Calculated properties

Task: estimate the r2SCAN result for monoclinic AgIn2SbTe2 (space group Cm).
Answer: magnetic moment 0.00 μB per atom

Q: What does r2SCAN+rVV10 give for orthorhombic SrErAuTe3 (space group Cmcm) (remark: 4f moments left out)?
A: The magnetic moment is 0.00 μB per atom.